compound	space group	system	functional	Sb Mössbauer isomer shift with respect to InSb [mm/s]	electric quadrupole interaction parameter eQV_zz for antimony [mm/s]	principal component of the electric field gradient at the antimony site [×10²¹ V/m²]	EFG asymmetry parameter η at the Sb site
monoclinic BaPt₂SbAs	P2₁/m, no. 11	121Sb Mössbauer spectroscopy	DFT (r2SCAN)	0.87	-2.90	6.61	0.05
monoclinic Ba₆Bi₂SbN	P2₁/c, no. 14	121Sb Mössbauer spectroscopy	r2SCAN+rVV10	0.92	-2.65	6.04	0.56
Ca5Pd2Sb	I4/mcm	121Sb Mössbauer spectrum	DFT (r2SCAN)	1.11	-1.21	2.76	0.00
pyrochlore Pb₂Sb₂O₇	-	121Sb Mössbauer spectroscopy	DFT (r2SCAN)	6.92	1.70	-3.89	0.00
hexagonal Ca₃SbN	P6₃/mmc, no. 194	121Sb Mössbauer spectroscopy	DFT (r2SCAN)	1.55	-4.07	9.28	0.00
orthorhombic RhSbO₄	Pnc2, no. 30	121Sb Mössbauer spectroscopy	DFT (r2SCAN)	6.76	4.04	-9.21	0.26
Cs2NaTlSb2	Ibam	121Sb Mössbauer spectrum	r2SCAN+rVV10	0.08	12.50	-28.5	0.06
monoclinic Ba₂Pd₆SbTe	C2/m, no. 12	121Sb Mössbauer spectroscopy	DFT (r2SCAN)	2.48	-2.52	5.75	0.39
CdSb	Pbca	121Sb Mössbauer spectrum	r2SCAN+rVV10	-0.17	-8.97	20.5	0.28
trigonal Ba₃CaSb₂O₉	P3̄m1, no. 164	121Sb Mössbauer spectroscopy	DFT (r2SCAN)	7.71	-3.04	6.94	0.00
trigonal YbMn₂Sb₂	P3̄m1, no. 164	121Sb Mössbauer spectroscopy	r2SCAN+rVV10	1.77	0.16	-0.36	0.00
orthorhombic Mn₃Sb₂O₄Br₄	Cmce, no. 64	121Sb Mössbauer spectroscopy	r2SCAN+rVV10	-3.87	17.70	-40.4	0.57
cubic Ti₆ZnSb	Pm3̄, no. 200	121Sb Mössbauer spectroscopy	DFT (r2SCAN)	2.77	0.26	-0.59	0.11
Rb2CaCdSb2	Ibam	121Sb Mössbauer spectrum	r2SCAN+rVV10	0.91	7.97	-18.2	0.57
orthorhombic CuSbS	Pmn2₁, no. 31	121Sb Mössbauer spectroscopy	DFT (r2SCAN)	-3.34	-8.48	19.3	0.40
monoclinic NaCuSbTe₃	P2₁/m, no. 11	121Sb Mössbauer spectroscopy	r2SCAN+rVV10	-5.12	-1.60	3.64	0.25
trigonal ZrMnSb₂	P3̄m1, no. 164	121Sb Mössbauer spectroscopy	DFT (r2SCAN)	1.03	-0.81	1.84	0.00
Ba2Pd6AgSb	C2/m	121Sb Mössbauer spectrum	DFT (r2SCAN)	1.80	5.71	-13.0	0.37
orthorhombic Sr₂AgSb	Amm2, no. 38	121Sb Mössbauer spectroscopy	r2SCAN+rVV10	1.24	5.27	-12.0	0.13
tetragonal BaCu₂BiSb	P4/nmm, no. 129	121Sb Mössbauer spectroscopy	r2SCAN+rVV10	1.54	-0.69	1.57	0.00
orthorhombic BiCr₂SbO₈	Cmmm, no. 65	121Sb Mössbauer spectroscopy	DFT (r2SCAN)	8.01	2.75	-6.28	0.93
hexagonal La₆RhSb₂	P6̄2m, no. 189	121Sb Mössbauer spectroscopy	r2SCAN+rVV10	1.31	0.80	-1.82	0.97
monoclinic RhSbAs	P2₁/c, no. 14	121Sb Mössbauer spectroscopy	DFT (r2SCAN)	-0.26	5.14	-11.7	0.96
monoclinic Na₃Er₂SbTe₆	C2/m, no. 12	121Sb Mössbauer spectroscopy	r2SCAN+rVV10	-7.18	1.43	-3.26	0.02